Simulation summary

- NbGe2Sb (space group P3m1): optB88-vdW density of states N(E) averaged over approximately EF ± 0.4 eV 0.529 states/eV per atom
- HfNb3N4 (space group Cm): PW91 density of states N(E) averaged over approximately EF ± 0.4 eV 0.319 states/eV per atom
- PdSe (space group P42/m): PBE density of states N(E) averaged over approximately EF ± 0.4 eV 0.215 states/eV per atom
- Cd3Zn3S5Se (space group Pmm2): PBEsol (remark: doubtful) density of states N(E) averaged over approximately EF ± 0.4 eV 0.117 states/eV per atom